Calculated properties

CdSnPbCl6 [P312] / PBEsol / V/N 27.9 Å3/atom